Within HSE, MgGa<sub>12</sub> (Im-3, cubic) is found to have a mean density of states in a window of roughly ±0.4 eV centred on E<sub>F</sub> of 0.329 states/eV per atom. Within optB88-vdW, neutral In on the Sb site (InSb) (next to 3 Ga and 1 In) in InGa<sub>3</sub>AsSb<sub>3</sub> (R3m, rhombohedral) (supercell of 32 atoms) is found to have a mean density of states in a window of roughly ±0.4 eV centred on E<sub>F</sub> of 0.176 states/eV per atom. Within LAK, MgTiCu<sub>4</sub> (P4/mmm, tetragonal) is found to have a mean density of states in a window of roughly ±0.4 eV centred on E<sub>F</sub> of 0.435 states/eV per atom, a spin polarization ratio near the Fermi energy of 15.01 % and a largest atomic spin magnetic moment of 0.418 μ_B. VMnCoSi (F-43m) was studied in GGA-PBEsol, where its mean density of states in a window of roughly ±0.4 eV centred on E<sub>F</sub> equals 0.856 states/eV per atom, its spin polarization ratio near the Fermi energy equals 45.89 % and its largest atomic spin magnetic moment equals 0.635 μ_B. Au-site Al (AlAu) in TiAu<sub>4</sub> (I4/m, tetragonal) (doped with 4.17% aluminum) was studied in GGA-PBEsol (remark: doubtful: the average over energy may be far from the value at the Fermi level itself, and can even change the other way), where its mean density of states in a window of roughly ±0.4 eV centred on E<sub>F</sub> equals 0.733 states/eV per atom. Ir (I4/mmm, tetragonal) was studied in r²SCAN, where its mean density of states in a window of roughly ±0.4 eV centred on E<sub>F</sub> equals 0.919 states/eV per atom. Within HSE, a neutral Ca interstitial in CaZn4Si3 (P4/mmm) (32-atom cell) is found to have a mean density of states in a window of roughly ±0.4 eV centred on E<sub>F</sub> of 0.162 states/eV per atom. Within r²SCAN, Zn-site Ga (GaZn) in SrCa<sub>2</sub>Zn<sub>2</sub> (P4/mbm, tetragonal) (substitution level 1/12) is found to have a mean density of states in a window of roughly ±0.4 eV centred on E<sub>F</sub> of 0.740 states/eV per atom.